According to r2SCAN, a N–Sr defect pair (N_O–Sr_Hf) in monoclinic HfO₂ (charge +2, at a 3-fold site of O, C1 symmetry, atom: the defect's N, with 2 O, 3 Hf and 1 Sr as neighbours) has a single-atom (Einstein) wavenumber (stiffest axis, with all other atoms held) of 912 cm-1, a single-atom (Einstein) wavenumber (middle axis, with all other atoms held) of 708 cm-1 and a single-atom (Einstein) wavenumber (softest axis, with all other atoms held) of 318 cm-1.

According to HSE06 on r2SCAN+rVV10 geometries, Ge-doped monoclinic ZrO₂ (P21/c) with 6.25% of cation sites substituted (clamped to the polar phase's (111) plane at -2% biaxial strain, in its own lowest orientation, one quasi-random Zr30Ge2O64 cell) (remark: not checked against measurements; the monoclinic phase is strongly distorted) has an energy relative to the polar Pca21 film of -44.4 meV per formula unit.

At the scalar-relativistic MP2 level, the Ni–Os pair (neutral atoms, isolated) (lowest electronic state found, relative to the separate atoms) (remark: not checked against measurements; lacks spin-orbit coupling, which matters here) shows an interaction energy (1 Å apart) of 141.6 eV, an interaction energy (1.1 Å apart) of 83.87 eV, an interaction energy (1.2 Å apart) of 49.15 eV and an interaction energy (1.3 Å apart) of 28.16 eV.

At the ωB97X-D3(BJ) level, an intermediate of the gas-phase ligand exchange AlCl3 + BH3 → AlHCl2 + BH2Cl (singlet, with both the old and the new bonds) shows a Al-Cl distance (bond that the reaction breaks) of 2.18 Å, a Al-Cl Mayer bond order (bond that the reaction breaks) of 0.81, a B-H distance (bond that the reaction breaks) of 1.28 Å, a B-H Mayer bond order (bond that the reaction breaks) of 0.55, a Al-H distance (bond that the reaction forms) of 1.73 Å and a Al-H Mayer bond order (bond that the reaction forms) of 0.41.